With DFT-PBEsol, we obtain for YZrAs (I4/mmm) an elastic constant C33 of 203.3 GPa, an elastic constant C44 of 62.47 GPa, a Poisson's ratio (Hill average) of 0.264, a longitudinal speed of sound in a polycrystal of 5.152 km/s, a transverse speed of sound in a polycrystal of 2.919 km/s and an elastic Debye temperature of 348.4 K.